Simulation summary

[LDA] CsCaBr3 [P63/mmc], (10-10) surface, 13.4 Å film (remark: doubtful: it includes the strain energy of another functional's geometry): surface energy = 0.12 J/m2
[GGA-PBEsol] Al4CuRu [R-3m, rhombohedral] (remark: without LO-TO splitting): ω_max(Γ) = 315 cm^-1
[rev-vdW-DF2] tungsten dioxydifluoride (WO2F2) [Cmcm, orthorhombic], two-dimensional (2D) nanosheet, 1-layer: E_vac − E_VBM = 9.02 eV
[GGA-PBEsol] ferroelectric LiNbO3 [R3c], (11-20) surface, 10.3 Å film: calculated Eg = 3.11 eV; vs lab value: bulk LiNbO3 (R3c): band gap = 4.0 eV (approximate value)
[GGA-PBE] Pt4GeSi3 [Pm, monoclinic], As_Si (site 1 of 3), 8.33% As doping: density of states N(E) averaged over approximately EF ± 0.4 eV = 0.288 states/eV per atom
[rev-vdW-DF2] beta-trisilicon tetranitride [P63/m, hexagonal], (0001) face, d_slab = 5.8 Å: calculated Eg = 2.29 eV; vs lab value: bulk Si3N4 (amorphous): band gap = 5.0 eV (approximate value)
[PBEsol0] Al2PAs [Cm]: calculated Eg = 2.69 eV
[HSE] Mg3ICl5 [P31m, trigonal]: calculated largest energy gap near the Fermi level = 5.986 eV, calculated energy gap between occupied and unoccupied states = 5.986 eV
[AM05] A15 PtCr3, neutral V_Pt, supercell of 32 atoms: density of states N(E) averaged over approximately EF ± 0.4 eV = 1.261 states/eV per atom, largest atomic spin magnetic moment = 0.006 μ_B
[LDA] rocksalt lithium chloride, (001) face, d_slab = 10.1 Å: E_vac − E_VBM = 7.21 eV
[GGA-PBE] NiCoB2 [Amm2, orthorhombic], neutral V_B (site 2 of 2), supercell of 24 atoms: density of states N(E) averaged over approximately EF ± 0.4 eV = 0.517 states/eV per atom
[MACE-MPA-0 (machine-learned potential)] HgCd2S2Se [P3m1]: volume per atom = 27.9 A^3/atom